Compound, Symmetry, Case, Functional, Ionization energy [eV]
Li2TlAsS4, I-42m, "(100) surface, 9.9 Å film", TM, 6.0
Ti₃Pt₂NiGe₃, Imm2, "(010) surface plane, 12.3 Å film", DFT-HSE06, 4.4